Computed values

Calculations on Ba5Ga6O14 [Cmc21] with r2SCAN yield a free path beyond which half of the heat is carried at 300 K by the Boltzmann equation in r2SCAN of 29.1 nm and a share of the heat-carrying phonons' scattering that is by four-phonon collisions at 300 K by the Boltzmann equation in r2SCAN of 7.2 %.

Calculations on Bi10Te3 [R-3m] with r²SCAN+rVV10 yield a free path beyond which half of the heat is carried at 300 K by the Boltzmann equation in r2SCAN of 17.9 nm and a share of the heat-carrying phonons' scattering that is by four-phonon collisions at 300 K by the Boltzmann equation in r2SCAN of 25.6 %.

Calculations on Sn2Te5 [C2/m] with r²SCAN+rVV10 yield a free path beyond which half of the heat is carried at 300 K by the Boltzmann equation in r2SCAN of 10.1 nm and a share of the heat-carrying phonons' scattering that is by four-phonon collisions at 300 K by the Boltzmann equation in r2SCAN of 14.8 %.

Calculations on HgCd5O6 [C2/m] with r2SCAN yield a free path beyond which half of the heat is carried at 300 K by the Boltzmann equation in r2SCAN of 26.4 nm and a share of the heat-carrying phonons' scattering that is by four-phonon collisions at 300 K by the Boltzmann equation in r2SCAN of 10.6 %.